{"compound": "AuNaTe", "space_group": "Cmcm", "method": "rev-vdW-DF2", "crystal density [g/cm³]": 6.54, "signed distance to the hull of all other phases (positive above) [meV/atom]": 32}
{"compound": "Cu3O4Ti", "space_group": "Pnnm", "method": "r²SCAN", "spin polarisation of the current along its most favourable direction [%]": 0.0, "largest altermagnetic band splitting [eV]": 0.00, "average altermagnetic spin splitting [eV]": 0.000, "E(lowest non-altermagnetic order) − E(lowest altermagnetic order) [meV per magnetic atom]": -4.7}
{"compound": "TaBO4", "space_group": "I41/a", "method": "r²SCAN", "net spin moment [μB/atom]": 0.0}
{"compound": "Ba2SrTl", "space_group": "I4/m", "method": "r2SCAN+rVV10", "net spin moment [μB/atom]": 0.1}
{"compound": "YBiSe3", "space_group": "Pnma", "method": "PBE", "volume [Å³/atom]": 27}
{"compound": "LiTaF6", "space_group": "P42/m", "method": "r²SCAN", "compression modulus [GPa]": 8}
{"compound": "NaFe2CrS4", "space_group": "P3m1", "method": "r²SCAN", "maximum local magnetic moment [μB]": 3.10, "μ_0M_s [T]": 0.00}
{"compound": "Cl4CsMo", "space_group": "P4/mmm", "system": "transition: Néel", "method": "r2SCAN+U+rVV10 fit to orders", "Curie-Weiss temperature from energy mapping [K]": -333, "magnon bandwidth W from a fit to the energies of magnetic configurations [meV]": 55, "magnon velocity from energy mapping [km/s]": 28.6}
{"compound": "Li3V2O5", "space_group": "P1", "method": "r2SCAN+U", "maximum local magnetic moment [μB]": 1.40, "magnetic energy difference ΔE = E_other − EFM (lowest-energy other order) [meV per magnetic atom]": -24}
{"compound": "F5Fe2OTl", "space_group": "Immm", "method": "r2SCAN+U", "formation energy [eV per atom]": -2.3}
{"compound": "Eu3FeO6", "space_group": "Cmc21", "method": "r²SCAN", "remark": "the magnetic order is undecided", "net spin moment [μB/atom]": 1.3}
{"compound": "As2Na5Rb", "space_group": "R-3m", "method": "r2SCAN+rVV10", "formation energy [eV per atom]": -0.5}